DFT results

According to GGA-PBEsol, WReS₆ [P4/mmm] has a formation energy of 0.2 eV per atom.